When the (001) surface of Tb2Cr2C3 in C2/m is calculated with DFT (r2SCAN), the E<sub>vac</sub> − E<sub>F</sub> is 2.46 eV.

When Ti<sub>10</sub>Ga<sub>3</sub>Sb<sub>3</sub> in Fmm2 is calculated with DFT (PBEsol), the volume is 16.8 A^3/atom.

When Sc<sub>4</sub>GeS<sub>2</sub> in R-3m is calculated with r2SCAN+rVV10, the ρ is 3.77 g/cm³, the energy relative to competing phases is 163 meV per atom, the cohesion energy is 5.30 eV/atom and the total DOS at the Fermi energy is 0.44 per eV per atom.

When Sc<sub>4</sub>AsS<sub>3</sub> in R-3m is calculated with DFT (r2SCAN), the net spin moment is 0.00 μB/atom.